formula	space group	system	theory	remark	net moment [μB per atom]	measured
AgCrP₂S₆	No. 13	-	rSCAN	not the ground state	0.30	-
WCo₄Pd₄	No. 8	-	HSE06	-	0.76	-
CaCoNiGe₂	No. 119	-	LDA	-	0.00	-
double perovskite Ba2MnWO6	Fm-3m	-	AM05	not the ground state	0.50	-
EuAu	No. 63	+1.6% equibiaxial strain in (001)	r2SCAN	-	3.63	-
L12 Fe₃Ge	-	+3% equibiaxial strain in (001)	TPSS	-	1.71	unstrained Fe3Ge (cubic, Pm-3m): saturation moment per atom = 1.65 μB
ZnVO₃	No. 148	-	r2SCAN	-	0.20	-
Ti₃VCrN₅	No. 160	+1% equibiaxial strain in (0001)	HSE06	doubtful: the cell isn't fully relaxed	0.38	-
Co₁₂Ag₃Pd	No. 187	-	LDA	-	1.18	-
Ni3Co	P63/mmc	+2.4% biaxial strain in the (0001) plane	PBEsol+SOC	-	0.93	unstrained Co0.25Ni0.75 (alloy, fcc, Fm-3m): saturation moment per atom = 0.876 μB (298 K)
Rh₂Ni	No. 164	-	PBEsol+SOC	-	0.18	-
VFeAu₄	No. 65	-	MGGAC	-	0.40	-